Formula	System	Method	Remark	Result
surface decomposition of SiBrCl* to SiBr* + Cl* on the Si termination of Mo₃Si(110)	-	rev-vdW-DF2	-	Cl–Si distance in the transition state, breaking bond 2.92 Å; magnitude of the imaginary vibrational wavenumber at the saddle point, slab kept rigid 149 1/cm; net Bader charge of the adsorbate at the transition state -0.56 e; zero-point energy correction to the forward activation energy -0.02 eV
SiHCl₃* → SiHCl₂* + Cl* on the Si-terminated (101̄1) surface of hexagonal MoSi₂	-	rev-vdW-DF2	the saddle is mainly another motion than the bond's breaking; further bonds break past the saddle	Cl–Si distance in the transition state, breaking bond 2.06 Å; magnitude of the imaginary vibrational wavenumber at the saddle point, slab kept rigid 120 1/cm; net Bader charge of the adsorbate at the transition state -0.13 e; zero-point energy correction to the forward activation energy -0.05 eV
Cl elimination from cyclo[CH(SiCl₂)CHCHCHCH]* to give cyclo[CH(SiCl)CHCHCHCH]* + Cl* on the Si-terminated (011) face of RhSi in the MnP structure (b < a < c)	-	rev-vdW-DF2	-	Cl–Si distance in the transition state, breaking bond 2.98 Å; magnitude of the imaginary vibrational wavenumber at the saddle point, slab kept rigid 42 1/cm; net Bader charge of the adsorbate at the transition state -1.33 e; zero-point energy correction to the forward activation energy -0.03 eV
surface decomposition of SiClI* to SiI* + Cl* on the Si termination of NiSi₂(111)	-	rev-vdW-DF2	-	Cl–Si distance in the transition state, breaking bond 2.40 Å; magnitude of the imaginary vibrational wavenumber at the saddle point, slab kept rigid 101 1/cm; net Bader charge of the adsorbate at the transition state -0.35 e; zero-point energy correction to the forward activation energy -0.01 eV
the reaction SiHCl3* → SiHCl2* + Cl* on Sc/Si-terminated ScSi(010) (axes c < a < b)	-	rev-vdW-DF2	it probably has a faster way to split; an earlier saddle may be higher; a reactant or product has no intact minimum	Cl–Si distance in the transition state, breaking bond 3.38 Å; magnitude of the imaginary vibrational wavenumber at the saddle point, slab kept rigid 36 1/cm; net Bader charge of the adsorbate at the transition state -1.52 e
the reaction SiClI* → SiI* + Cl* on Si-terminated C49-TiSi2(021) (axes a < c < b)	-	rev-vdW-DF2	the saddle has no imaginary mode on a rigid slab; the surface itself rearranges	Cl–Si distance in the transition state, breaking bond 2.51 Å; net Bader charge of the adsorbate at the transition state -0.59 e; zero-point energy correction to the forward activation energy -0.01 eV
surface decomposition of SiBr₂Cl* to SiBr₂* + Cl* on the Si termination of TaSi₂(101̄2)	-	rev-vdW-DF2	-	Cl–Si distance in the transition state, breaking bond 2.65 Å; magnitude of the imaginary vibrational wavenumber at the saddle point, slab kept rigid 30 1/cm; net Bader charge of the adsorbate at the transition state -0.72 e; zero-point energy correction to the forward activation energy -0.01 eV
SiHCl₂* → SiHCl* + Cl* on Si-terminated HfSi(210) (b < c < a)	-	rev-vdW-DF2	-	Cl–Si distance in the transition state, breaking bond 2.78 Å; magnitude of the imaginary vibrational wavenumber at the saddle point, slab kept rigid 142 1/cm; net Bader charge of the adsorbate at the transition state -0.92 e; zero-point energy correction to the forward activation energy -0.02 eV
the reaction SiCl3I* → SiCl2I* + Cl* on Si-terminated CoSi2(111)	-	rev-vdW-DF2	-	Cl–Si distance in the transition state, breaking bond 2.62 Å; magnitude of the imaginary vibrational wavenumber at the saddle point, slab kept rigid 112 1/cm; net Bader charge of the adsorbate at the transition state -0.60 e; zero-point energy correction to the forward activation energy -0.05 eV
the reaction SiCl2* → SiCl* + Cl* on Ni/Si-terminated NiSi(111) precovered with 13.0 Si per nm²	1.16 nm² cell	rev-vdW-DF2	-	Cl–Si distance in the transition state, breaking bond 2.70 Å; magnitude of the imaginary vibrational wavenumber at the saddle point, slab kept rigid 83 1/cm; net Bader charge of the adsorbate at the transition state -0.61 e; zero-point energy correction to the forward activation energy -0.03 eV
the reaction SiBrCl2* → SiBrCl* + Cl* on Si-terminated NbSi2(10-12)	-	rev-vdW-DF2	-	Cl–Si distance in the transition state, breaking bond 2.41 Å; magnitude of the imaginary vibrational wavenumber at the saddle point, slab kept rigid 27 1/cm; net Bader charge of the adsorbate at the transition state -0.64 e; zero-point energy correction to the forward activation energy -0.01 eV
transfer of one chlorine atom from SiCl₂* to the surface, leaving SiCl*, on O-modified CoSi(100) (Co/Si-terminated, 10.2 preadsorbed O/nm²)	1.17 nm² cell	rev-vdW-DF2	the layer has a lower arrangement that the search missed; the saddle has no imaginary mode on a rigid slab; the surface itself rearranges; the layer rearranges into a lower form than its reference; may include a further rebuilding of the surface	Cl–Si distance in the transition state, breaking bond 2.61 Å; net Bader charge of the adsorbate at the transition state -0.14 e
SiClI₂* → SiI₂* + Cl* step on the Si-terminated IrSi(011) slab (axes b < a < c)	-	rev-vdW-DF2	the saddle has no imaginary mode on a rigid slab	Cl–Si distance in the transition state, breaking bond 2.36 Å; net Bader charge of the adsorbate at the transition state 0.10 e; zero-point energy correction to the forward activation energy -0.02 eV